First-principles data

| compound | symmetry | case | functional | largest long-lived local moment of the paramagnet along a single axis from dynamical mean-field theory [μB] | largest instantaneous local magnetic moment along one axis from DMFT [μB] |
|---|---|---|---|---|---|
| Sc2IrO6 | No. 136 | j: 1.1, double counting: following, bands: r2scan, kelvin: 600 | r2SCAN+DMFT at 600 K with J = 1.1 eV and no U on the anions, paramagnetic | 1.77 | 2.238 |